compound	case	theory	remark	result
bare tetragonal SrTiO3(001), SrO-ended	ordered monolayer of the sulfonic acid C8H18O3S (R-SO3H → RSO3* + H*, R = octyl, H* on a surface anion), 2.2 molecules per nm², 2 per cell	BEEF-vdW on rev-vdW-DF2 geometries	this kind of calculation missed its lab check; such changes were mostly too negative	change in work function on coating (the step in the vacuum level, with no band bending) 1.31 eV
bare Pd(111)	ordered monolayer of the phosphonic acid C18H39O3P (R-PO(OH)2 → RPO3H* + ½ H2, R = octadecyl), 4.36 molecules per nm², 2 per cell	optB88-vdW on rev-vdW-DF2 geometries	this kind of calculation missed its lab check; r2SCAN+rVV10's magnetism here may be an artefact; such changes were mostly too negative; noisy by about 0.05 eV; without spin, though the layer may be magnetic	change in work function on coating -1.51 eV